clean TiN (100) facet, reaction [C4H4N]* + Mo(CO)6 → [C4H4N]Mo(CO)5* + CO at a full inhibitor layer of pyrrole (bound by pyrrole → C4H4N* + ½ H2; 3.9 per nm²), at a gas pressure of 10 Pa, in a 1.78 nm² simulation cell; transition-state theory on optB88-vdW//r2SCAN+rVV10 (remark: not checked against measurements; an unconfirmed saddle; other bonds change too; with estimated vibrations); log10 of the net rate per site in s⁻¹ at 150 °C, ignoring competing reactions -8.1; log10 of the net rate per site in s⁻¹ at 250 °C, ignoring competing reactions -6.9; log10 of the net rate per site in s⁻¹ at 350 °C, ignoring competing reactions -6.1
amorphous HfO2 film surface with an areal OH density of 6.7/nm², reaction O-[C6H11]* + MoO2Cl2 → O-MoOCl2(O[C6H11])* at a full inhibitor layer of 3-hexyne (bound by hexyne + H* → C6H11*; 2.5 per nm²), less one molecule per cell,, at a gas pressure of 10 Pa, in a 1.19 nm² simulation cell; transition-state theory on r2SCAN+rVV10 (remark: not checked against measurements; from a constrained structure, not a true saddle; one patch of a glass that a learned potential made; the product can fall back, so it assumes a further step that takes 1 s; with estimated vibrations); log10 of the net rate per site in s⁻¹ at 250 °C, ignoring competing reactions -7.9; log10 of the net rate per site in s⁻¹ at 400 °C, ignoring competing reactions -8.9; log10 of the net rate per site in s⁻¹ at 550 °C, ignoring competing reactions -9.7